Computed values

UO2Br (Cmcm), two-dimensional crystal, 2L; HSE06+D3(BJ); largest local spin magnetic moment μ_spin 0.867 Bohr magnetons
tetragonal GeO2, Rh_Ge, 1 out of 8; TASK (remark: doubtful: differences from other cells or methods may come from unequal k-meshes, smearings or other settings); largest local spin magnetic moment μ_spin 0.651 Bohr magnetons